DFT results

Ti2Ir5ZnB2 [P4/mbm, no. 127], Mössbauer signal from 193Ir nuclei / DFT-r2SCAN / average isomer shift relative to Ir metal: -0.11 mm/s
NbIrGa [P-62m], 193Ir Mössbauer spectrum / DFT-r2SCAN / average isomer shift relative to Ir metal: 0.50 mm/s
Fe3RhIr6 [P21/m, no. 11], Mössbauer signal from 193Ir nuclei / DFT-r2SCAN / average isomer shift relative to Ir metal: 0.44 mm/s
Ni7Ir3Si4 [C2/m], 193Ir Mössbauer spectrum / DFT-r2SCAN / average isomer shift relative to Ir metal: -0.62 mm/s
La2MgIr3Sn4 [P-4m2, no. 115], Mössbauer signal from 193Ir nuclei / DFT-r2SCAN / average isomer shift relative to Ir metal: -0.08 mm/s
Fe2Rh3Ir4 [C2/m, no. 12], Mössbauer signal from 193Ir nuclei / DFT-r2SCAN / average isomer shift relative to Ir metal: 0.44 mm/s
Ca2Ir3PdSn4 [P-4m2, no. 115], Mössbauer signal from 193Ir nuclei / DFT-r2SCAN / average isomer shift relative to Ir metal: 0.12 mm/s
W5RhIr4 [P4/mmm, no. 123], Mössbauer signal from 193Ir nuclei / DFT-r2SCAN / average isomer shift relative to Ir metal: 0.78 mm/s
Y2NiIr3P4 [P-4m2], 193Ir Mössbauer spectrum / DFT-r2SCAN / average isomer shift relative to Ir metal: 0.44 mm/s
MgTi2MnIr2Ga2 [P-4m2, no. 115], Mössbauer signal from 193Ir nuclei / DFT-r2SCAN / average isomer shift relative to Ir metal: 0.65 mm/s
IrBi4 [R-3m], 193Ir Mössbauer spectrum / r2SCAN+rVV10 / average isomer shift relative to Ir metal: -0.62 mm/s
Mo2Ir3B5 [Imm2], 193Ir Mössbauer spectrum / DFT-r2SCAN / average isomer shift relative to Ir metal: 0.16 mm/s
La2Ir3PtSi4 [P-4m2], 193Ir Mössbauer spectrum / DFT-r2SCAN / average isomer shift relative to Ir metal: 0.68 mm/s
FeIr5In4 [P4/mmm, no. 123], Mössbauer signal from 193Ir nuclei / DFT-r2SCAN / average isomer shift relative to Ir metal: -1.13 mm/s
MoMnIr6 [P4/mmm], 193Ir Mössbauer spectrum / DFT-r2SCAN / average isomer shift relative to Ir metal: 0.49 mm/s
IrAl2 [Cmcm, no. 63], Mössbauer signal from 193Ir nuclei / DFT-r2SCAN / average isomer shift relative to Ir metal: 0.62 mm/s